{"compound": "Nb8V", "space_group": "I4/mmm", "method": "PBEsol", "lowest optical phonon at the zone centre (negative if imaginary) [cm⁻¹]": 111.7}
{"compound": "matlockite-type gadolinium oxychloride", "method": "SevenNet-0 (machine-learned potential)", "lowest optical phonon at the zone centre (negative if imaginary) [cm⁻¹]": -180.4}
{"compound": "CaF2-type nickel disilicide", "system": "-0.75% biaxial strain in the (110) plane", "method": "HSE06", "lowest optical phonon at the zone centre (negative if imaginary) [cm⁻¹]": 309.3}
{"compound": "diiron silicide", "space_group": "#164", "system": "+2.25% shear strain between [0001] and [11-20]", "method": "CHGNet 0.3.0 (machine-learned potential)", "lowest optical phonon at the zone centre (negative if imaginary) [cm⁻¹]": 59.36}
{"compound": "Ga3SeS", "space_group": "P2/m", "method": "HSE06", "lowest optical phonon at the zone centre (negative if imaginary) [cm⁻¹]": 43.29}
{"compound": "Mg₅HgS₄Te₂", "space_group": "#146", "method": "r2SCAN", "lowest optical phonon at the zone centre (negative if imaginary) [cm⁻¹]": 40.74}
{"compound": "Mg2Sn2P3As", "space_group": "C2", "system": "+0.75% biaxial strain in the (001) plane", "method": "r2SCAN", "lowest optical phonon at the zone centre (negative if imaginary) [cm⁻¹]": 83.63}
{"compound": "gadolinium niobate", "space_group": "#13", "method": "r2SCAN", "lowest optical phonon at the zone centre (negative if imaginary) [cm⁻¹]": 114.8}
{"compound": "Pt2Mo-type Ni₂Mo", "system": "-4.5% biaxial strain in the (001) plane, other dimensions held", "method": "PET-OMAD-S (machine-learned potential)", "lowest optical phonon at the zone centre (negative if imaginary) [cm⁻¹]": 208.2}
{"compound": "PdBaGe₃", "space_group": "#107", "method": "MACE-MPA-0 (machine-learned potential)", "lowest optical phonon at the zone centre (negative if imaginary) [cm⁻¹]": 84.19}
{"compound": "delafossite CuScO₂", "space_group": "#166", "method": "rigid-ion Morse (force field)", "lowest optical phonon at the zone centre (negative if imaginary) [cm⁻¹]": -41.03}
{"compound": "Ba3Zn2O5", "space_group": "Immm", "method": "PBEsol", "lowest optical phonon at the zone centre (negative if imaginary) [cm⁻¹]": -189.0}